{"compound": "RbNbTeO6", "space_group": "P-4m2", "method": "r2SCAN+rVV10", "formation enthalpy [eV per atom]": -2.08}
{"compound": "NiCoO2", "space_group": "No. 166", "method": "r2SCAN+U", "maximum magnetic moment on an individual atom [μB]": 2.59, "saturation magnetization [T]": 0.31, "energetic preference for ferromagnetism over the lowest-lying alternative ordering [meV per magnetic atom]": -86}
{"compound": "CrMoO4", "space_group": "No. 109", "method": "r2SCAN+U", "mean atomic volume [Å^3/atom]": 10.6}
{"compound": "V16Mo16O87Se", "space_group": "No. 8", "method": "r2SCAN+rVV10", "formation enthalpy [eV per atom]": -2.18}
{"compound": "Hf7Ti2Tl6", "space_group": "No. 165", "method": "r2SCAN", "crystallographic density D_x [g cm⁻³]": 12.18, "E_coh per atom [eV per atom]": 4.28, "total DOS at the Fermi energy [per eV per atom]": 0.793}
{"compound": "CaBe2As2", "space_group": "I4/mmm", "method": "r2SCAN+rVV10", "formation enthalpy [eV per atom]": -0.69}
{"compound": "Mg2CuZn3 (10-13)", "space_group": "No. 194", "method": "r2SCAN", "surface energy per unit area [J/m^2]": 1.24}
{"compound": "palmierite-type Ba3V2O8", "method": "r2SCAN", "self-trapping energy for holes [eV]": 0.67, "position of the hole polaron level relative to the valence band edge [eV]": 2.05}